We ran HSE on VB2 [R-3m] (remark: without LO-TO splitting) and found that its top optical phonon is 1002 cm-1.

When the Ir-Pt-Cu-Al compound Ir2PtCu2Al3 [Cmm2, #35] is calculated with GGA-PBEsol (remark: without LO-TO splitting), the top optical phonon is 403 cm-1.